DFT results

Within a mean-field microkinetic model on r²SCAN+rVV10//rev-vdW-DF2 (worse than guessing on published processes), molybdenum thermal ALD on Mo(110), precursor MoO2Br2, second reactant HI, third reactant H2 (doses: 10 Pa for 2 s then 100 Pa for 10 s then 100 Pa for 10 s, with 5 s purges) (remark: this model missed its lab check; saturation is unsure, as dense layers rebuild the surface; no growth of Mo, with solid MoO2 favoured; that may be false, as this functional puts deposition too far uphill) is found to have a net GPC (Mo, 400 °C) of 0.00 atoms/nm².